Ta3Si in I4/mmm, on the lattice of Zr3Si / r2SCAN+rVV10 / electronic density of states near the Fermi level (within about 0.2 eV): 1.173 states/eV per atom / ⟨vF⟩: 2.556 10⁵ m/s
SnPd2Ba in C2/m / MS1 / electronic density of states near the Fermi level (within about 0.4 eV): 0.540 states/eV per atom
Cd2SSe in R3m, -3% biaxial strain in the (0001) plane / Stillinger-Weber (force field) / strain energy Es: 19.39 meV atom⁻¹ / mean in-plane stress σ∥ (positive = tensile): -4.088 GPa
AlB4As5 in R3m / PET-OMat-S (machine-learned potential) / bulk modulus: 104 GPa
ScLa4 in R-3m, under 1 GPa / GGA-PBEsol / average volume per atom: 30.6 Å^3/atom
AuAgBeGeO4 in I-4 / SevenNet-0 (machine-learned potential) / formation energy: -1.21 eV per atom
GaMn2Si in P4/mmm / GGA-PBEsol / density: 7.235 g/cc / average nearest-neighbour interatomic distance: 2.486 angstrom / cell parameter a: 2.643 angstrom / unit-cell parameter c: 6.825 angstrom / Ga-site bond length averaged over the 14 nearest neighbours: 2.743 angstrom
NiK2Cl4 in P4/mmm, constrained to the K2PtCl4 lattice / HSEsol / theoretical energy gap: 3.37 eV